First-principles data

AlB2-type MnB2 (P6/mmm, No. 191); r2SCAN+DMFT at 600 K with a fixed double counting; magnetic ions' share of the states at the poorer edge of the gap by DMFT, taken as 0 if there is no gap or a wide band sets it: 0.00 %
HgGa4P4Se (R3m, No. 160); the RPA on the bulk modulus (on r2SCAN's orbitals); bulk modulus by the RPA: 82.2 GPa